Simulation summary

PET-OMAD-S (machine-learned potential) predicts that ordered Hg0.6Zn0.4S0.2Te0.8 (space group R3m) has a lowest q = 0 optical phonon frequency ν_opt (minus sign if imaginary) of 13.66 1/cm. LDA gives cubic perovskite cesium cadmium chloride a lowest q = 0 optical phonon frequency ν_opt (minus sign if imaginary) of 40.60 1/cm. MACE-MPA-0 (machine-learned potential) predicts that GaAl2P3 (space group P3m1) (+1.6% uniaxial strain along [0001], other dimensions held) has a lowest q = 0 optical phonon frequency ν_opt (minus sign if imaginary) of 85.01 1/cm. PET-OMat-S (machine-learned potential) gives NaYIn2Cl6 (space group R3) a lowest q = 0 optical phonon frequency ν_opt (minus sign if imaginary) of 32.70 1/cm. rVV10 gives C10H6As4O4 (space group Fmmm) a lowest q = 0 optical phonon frequency ν_opt (minus sign if imaginary) of -25.29 1/cm. PET-OMat-S (machine-learned potential) predicts that WCo3Si4 (space group R3) has a lowest q = 0 optical phonon frequency ν_opt (minus sign if imaginary) of 122.5 1/cm. PBEsol predicts that Hf2BiAs (space group R-3m) has a lowest q = 0 optical phonon frequency ν_opt (minus sign if imaginary) of 102.1 1/cm. PET-OMat-S (machine-learned potential) gives ordered Hf0.8Zr0.2Ni (space group P4/mmm) a lowest q = 0 optical phonon frequency ν_opt (minus sign if imaginary) of 30.44 1/cm. rVV10 predicts that carbon tetrabromide phase II has a lowest q = 0 optical phonon frequency ν_opt (minus sign if imaginary) of 13.93 1/cm. SevenNet-l3i5 (machine-learned potential) predicts that CaAsF (space group Cmcm) (remark: doubtful: it relaxed to a cell whose proportions differ from the given one's by over 8%) has a lowest q = 0 optical phonon frequency ν_opt (minus sign if imaginary) of 60.85 1/cm. rVV10 predicts that C20H18F2N2O4 (space group P-1) (at 1 GPa) has a lowest q = 0 optical phonon frequency ν_opt (minus sign if imaginary) of 52.06 1/cm. MACE-MPA-0 (machine-learned potential) predicts that YLuC3N6 (space group R3) has a lowest q = 0 optical phonon frequency ν_opt (minus sign if imaginary) of 95.27 1/cm.